Compound; Space group; Method; Remark; DFT-RPBE N₂ dissociation barrier relative to the adsorbed molecule [eV]; Activation barrier E_a for dissociating gaseous N₂ on the surface, calculated with the RPBE functional [eV]; RPBE energy of N₂ fragments coadsorbed on neighboring sites [eV]; RPBE transition-state energy for N₂ dissociation [eV]
tetragonal Ir₃Si(101) surface; I4/mcm; RPBE; on (101), next to Ir and Si; 2.90; 2.27; 1.60; 2.266